Computed values

Crystal  Symmetry  Method  Magnetic anisotropy constant K [MJ/m³]  Magnetic anisotropy energy (MAE) [meV per magnetic atom]
hexagonal Hf6FeGa2  P-62m  r²SCAN+SOC  0.17  0.18